DFT results

Within r2SCAN+rVV10, a free-standing 2D crystal of V2Cl2FBr3 (remark: doubtful: the cell and its end members may not have kept one structure) is found to have a mixing enthalpy ΔH_mix with respect to V2Cl3Br3 and V2F3Br3 in the same 2D structure of -41.71 meV atom⁻¹.
Within r2SCAN+rVV10, a free-standing 2D crystal of V2ClF2Br3 (remark: doubtful: the cell and its end members may not have kept one structure) is found to have a mixing enthalpy ΔH_mix with respect to V2Cl3Br3 and V2F3Br3 in the same 2D structure of -33.11 meV atom⁻¹.